| compound | space group | functional | remark | alloy formation enthalpy from the I4/mmm parent compounds CrRu8 and CrPd8 [meV/atom] |
|---|---|---|---|---|
| CrPd5Ru3 | #44 | r²SCAN | doubtful: it includes the strain energy of another functional's geometry | 168.4 |